r²SCAN-D4//ωB97X-D3(BJ) gives gaseous Ni(OH)(dmamp) (name: (1-dimethylamino-2-methyl-2-propoxo)(hydroxo)nickel) (remark: the singlet is spin-contaminated, so the true gap is probably about twice this) a ΔE(triplet → singlet) excluding zero-point energy of 0.52 eV.
r²SCAN-D4//ωB97X-D3(BJ) gives gaseous Cu(Me-amd)2⁺ (triplet, cation of: bis(N,N'-dimethylacetamidinato)copper) (remark: the singlet is spin-contaminated, so the true gap is probably about twice this; a ground state's spin is unsure) a ΔE(triplet → singlet) excluding zero-point energy of -0.04 eV.
PBE0-D3(BJ)//ωB97X-D3(BJ) predicts that gaseous V(vinyl)4⁻ (triplet, anion of: tetravinylvanadium) (remark: the singlet is spin-contaminated, so the true gap is probably about twice this) has a ΔE(triplet → singlet) excluding zero-point energy of 0.52 eV.